Calculated properties

* hydroxylated m-HfO2(-111) with 2.3 terminal OH, 2.3 bridging OH and 2.3 H2O per nm², reaction O-H* + MoO2Cl2 → O-MoO2Cl* + HCl (first ligand exchange), periodic cell with a 1.31 nm² cross section: HSE06-D3(BJ)//r2SCAN+rVV10 calculated HOMO–LUMO gap of the thin slab before reaction (including surface states) 5.85 eV, top of the slab's occupied states referenced to vacuum before the step -7.28 eV, vacuum-aligned lowest empty level of the slab before the surface reaction -1.43 eV
* ScAl (Pm-3m), Y migration by the vacancy mechanism, starting from Y on Al's site and a vacancy of Al, whose lowest pair has Y moved to Sc's site: optB86b-vdW on r2SCAN geometries (remark: the same calculation in r2SCAN missed its lab check; the whole cell distorts, so it may depend on the cell's size; an upper bound) diffusion activation energy at constant vacancy concentration 2.32 eV
* gaseous Mg(OiPr)2, name: diisopropoxomagnesium: binary-encounter-Bethe (BEB) theory on G0W0 levels//ωB97X-D3(BJ) (remark: not checked against measurements) total ionization cross section at an incident electron energy of 10 eV 0.117 Å², total ionization cross section at an incident electron energy of 12 eV 0.953 Å², total ionization cross section at an incident electron energy of 15 eV 3.30 Å², total ionization cross section at an incident electron energy of 20 eV 8.72 Å², total ionization cross section at an incident electron energy of 30 eV 16.5 Å², total ionization cross section at an incident electron energy of 50 eV 22.9 Å²
* IGZO (InGaZnO4) (P2/m), Hf_In-F_i pair, cation-ordered structure, In site coordinated by 6 O, average distance 2.19 Å, total magnetic moment 1 μB for q = +1 and 0 μB for q = 0, metastable configuration for q = +1: hybrid DFT (HSE06) (remark: from an extrapolated curve; such barriers missed their lab check, and real ones can be far lower) E_b,p (classical, CC diagram, q = 0 before capture) 0.10 eV
* zirconium (Zr) (P6_3/mmc), Ag substituting for Zr at an ⟨a⟩-type edge dislocation on the prismatic plane, slip vector 1/3⟨11-20⟩, slip plane (1-100), dislocation line parallel to [0001], linear defect density 1 per 10.2 Å: DFT (PBEsol) d_NN(Ag) in the bulk 3.11 Å, Löwdin charge of Ag in the bulk 0.51 e
* hexagonal InN (P63mc) with Se substituting for 6.25% of the N atoms (2.0×10²¹ cm⁻³), neutral dopants in a periodic supercell, undoped r2SCAN lattice parameters, without SOC: HSE06 on r2SCAN geometries (remark: this method missed its lab check) calculated Δ(E_C − E_V) on doping for the host-like band edges -0.128 eV
* non-crystalline Y2Si2O7, one H2O molecule, at one cell's bottleneck, in a ring of 3 Y, 3 Si and 6 O atoms, centred 1.95 Å from the nearest atom of the undisturbed glass, closest contact H to O 1.47 Å: rev-vdW-DF2 on r2SCAN+rVV10 geometries (remark: not checked against measurements; a learned potential made the glass; for the intact gas, which may also react with the glass; a lower path may be missing) permeation barrier (highest point on the lowest-barrier path through the glass, relative to the free gas) 1.13 eV, migration energy E_m (deepest site to the peak of the lowest-barrier path across the glass) 2.31 eV
* adsorbate-free Al(111) surface, ordered monolayer of the carboxylic acid C12H22O2 (R-COOH → RCOO* + ½ H2, R = undec-10-enyl), molecules packed at 4.84 per nm², 1 to a cell: rev-vdW-DF2 (remark: this kind of calculation missed its lab check; such changes were mostly too negative; a thicker slab binds a little more weakly) Φ_coated − Φ_uncoated -1.38 eV
* GaF2(H2O)–OGa(OH)2(H2O) + H3O⁺(aq) (Ga–O acid hydrolysis, Ga2O3 cluster model), 3 additional explicit water molecules, 1 M etchant, hydrolysis: r2SCAN-D4/SMD//B3LYP-D4 (remark: this method missed its lab check; includes the metal's uptake of water; the metal may hold too few waters; forms with a further bridge, which can be much lower, were left out) Gibbs energy change ΔG for forming the prereaction complex from the separated reactants at 25 °C -42.4 kJ mol⁻¹, free energy of the product complex with respect to the isolated reactants at 25 °C -30.5 kJ mol⁻¹
* capture of a free electron by vapor-phase WCl5(NiPr2) with dissociation to WCl5⁻ + NiPr2: r2SCAN-D4//ωB97X-D3(BJ) (remark: not checked against measurements) thermodynamic threshold energy at 0 K -1.21 eV
* yttrium- and hydrogen-doped HfO2 in the nonpolar Pbcn o-phase (6.25% of cation sites and 3.12% of anion sites, respectively), stress-free, Hf30Y2O62H2 SQS supercell, one configuration: r2SCAN+rVV10 effective coordination number (ECN) of Y 5.9, average bond length of Y 2.230 Å, effective coordination number (ECN) of Hf 5.8, average bond length of Hf 2.078 Å, effective coordination number (ECN) of O 2.9, average bond length of O 2.083 Å
* one Si atom on suspended graphene with a hexagonal hexavacancy whose 6 edge carbons are substituted with O: transition-state theory on HSE06-D3(BJ) on r2SCAN+rVV10 geometries (remark: not checked against measurements; bonds of the sheet break open; assumes that the spin changes freely; rough, by a factor of ten or more; no tunnelling) decimal logarithm of the 25 °C crossing rate in s⁻¹ over the through-sheet barrier from the as-landed state -34.8, decimal logarithm of the 400 °C crossing rate in s⁻¹ over the through-sheet barrier from the as-landed state -8.1
* cubic indium(III) oxide, Ti_In-O_i pair, charge +2, spin 1/2, on the In site with 6 O at a mean 2.19 Å, about C1 symmetry, nucleus: In with 6 O at 2.10 to 2.31 Å, 4.52 Å from the atom with the most spin: r2SCAN on HSE06 geometries (remark: the isotropic part lacks core polarization) A_iso(¹¹⁵In) -14.5 MHz, anisotropic ¹¹⁵In hyperfine interaction constant b (A∥ = a + 2b) -0.12 MHz
* amorphous In-Ga-Zn oxide (In:Ga:Zn = 2:1:3), O atom (bonded to 1 In, 1 Ga and 2 Zn; 3.19 Å from the defect) at an O vacancy holding one H (charge +1; as H on metal; the missing O was bonded to 3 In and 1 Zn; nearest metals In at 2.0 Å, Zn at 2.3 Å, In at 2.4 Å, In at 2.5 Å and Zn at 2.8 Å): DFT (r2SCAN) (remark: not checked against measurements; a learned potential made the glass; without the cell's charged background, about 0.2 eV higher per unit of positive charge; with the core hole its sign may differ) initial-state O 1s core-level shift (CLS) from the mean O binding energy in the defect-free film -0.12 eV, ΔE_B(O 1s, initial state) with respect to the same site in the defect-free cell 0.14 eV
* amorphous Ga-Zn oxide (Ga:Zn = 1:5), Zn atom (neighbours O at 1.94, 1.95 and 1.97 Å; H at 1.79 Å; nearest metal Zn at 3.04 Å; 1.79 Å from the defect) at an O vacancy holding one H (charge 0; as H on metal; the missing O was bonded to 1 Ga and 3 Zn; nearest metals Zn at 1.6 Å, Ga at 1.9 Å, Zn at 2.3 Å, Zn at 2.3 Å and Ga at 3.2 Å): DFT (r2SCAN) (remark: a learned potential made the glass; it may ionize in a larger cell; this form is never the stable one in HSE06) s-like net spin within the atom's PAW radius 0.007 electrons, p-projected spin density integrated over the atomic PAW sphere 0.014 electrons, l = 2 spin population in the atom's PAW augmentation sphere 0.009 electrons
* non-crystalline Ta2O5, reaction Ta-O + CH3OH → Ta-OCH3 + H-O of one molecule with one Ta-O bond, via the lowest-energy TS located among the bonds studied: PBE0-D3(BJ) on r2SCAN+rVV10 geometries (remark: barely checked against measurements; a learned potential made the glass; probably about 0.2 eV too low, to judge by coupled cluster on molecules; the search is unsure in glasses with a metal; the attacked bond doesn't fully break) energy barrier relative to the most stable pre-reaction complex at the bond 0.36 eV
* gaseous MnCp(CO)(PH3)⁻, doublet, anion of: carbonyl(cyclopentadienyl)(phosphine)manganese: PBE0-D3(BJ)//ωB97X-D3(BJ) (remark: the quartet is spin-contaminated, so the true gap may differ much) electronic energy difference E(quartet) − E(doublet) 0.22 eV
* polar orthorhombic HfO2 (No. 29) with 3.12% of the anions replaced by N and 1.56% of the O sites vacant to balance charge, (111) film, biaxial strain of -2%, Hf32O61N2 cell, uniform switching where the spacer layers take over the polar role and vice versa: DFT (PBEsol) (remark: not checked against measurements) ΔE_sw (switching barrier) 71.9 meV per formula unit, total energy change on polarization reversal with the dopant configuration frozen 40.2 meV per formula unit, c-axis spontaneous polarization, half the polarization change on switching 55.6 μC cm⁻²
* wurtzite gallium nitride, Ta_i center, direction-averaged, q = +3, n_def = 1e20 cm⁻³, carrier-phonon scattering not included: PBEsol (partly with r2SCAN force constants) + T-matrix and Boltzmann transport (remark: the same calculation in r2SCAN missed its lab check on dopants that give free carriers; the defect's scattering is probably a little low; rough, as a distortion around the defect is nearly unstable) lattice thermal conductivity κ_L at 300 K with the defect modeled as a massless force-constant perturbation 44.3 W m-1 K-1
* interstitial H near the interface of GeO2 on Ge(001), 0.3 Å into the amorphous GeO2 from interface 2, bonded to 1 O at charge +1, bonded to 1 Ge at charge -1: TASK (remark: one site in one model; shallow levels aren't counted) thermodynamically stable charge state across the entire band gap of Ge 1 e
* amorphous In-Ga-Zn oxide (In:Ga:Zn = 2:1:2), Zn atom (bonded to 4 O; 3.25 Å from the defect) at an O vacancy with one H 2.3 Å away (charge -1; as H on metal; the missing O was bonded to 2 In and 1 Zn; the metals nearest to the vacant site are In at 1.6 Å, In at 1.8 Å, Zn at 2.3 Å, Zn at 2.8 Å and Zn at 3.3 Å): DFT (r2SCAN) (remark: such values missed their lab check; a learned potential made the glass; metals trap two of the electrons, and in HSE06 such forms are almost never as stable as charge +1; the sign means little, as η is near 1) ⁶⁷Zn C_Q -19.0 MHz, asymmetry η_Q of the quadrupole coupling tensor 0.99
* an extra Ag atom in amorphous ZrSiO4, charge +1, mean over cells: RPA on r2SCAN's orbitals (remark: not checked against measurements; a learned potential made the glass; from 1 of 2 cells) change in the 10 Å migration barrier from the lowest site, relative to r2SCAN 0.00 eV
* α-quartz SiO2(0001) with 9.7 geminal silanols per nm², ordered monolayer of the aminosilane C10H12F5NSi (O-H* + R-SiMe2(NMe2) → O-SiMe2R* + HNMe2, R = pentafluorophenyl): rev-vdW-DF2 (remark: not checked against measurements; a small difference, which magnifies errors; at one density or more, includes a rearrangement of the surface) energy change per molecule added on taking the packing density from 2.44 to 3.25 per nm² (negative if energy is released) 1.1 eV
* hexagonal boron nitride, Mg_B center, at the measured lattice, charge 0, spin 1/2, about C1 symmetry, nucleus: B with 3 N at 1.39 to 1.47 Å, 3.02 Å from the atom with the most spin: PBEsol on HSE06 geometries ¹¹B isotropic HFCC -4.84 MHz, dipolar hyperfine coupling T of ¹¹B (A∥ = a_iso + 2T) 1.34 MHz, ¹¹B quadrupolar coupling constant C_Q 3.51 MHz, net unpaired spin inside the atomic Voronoi polyhedron 0.003 electrons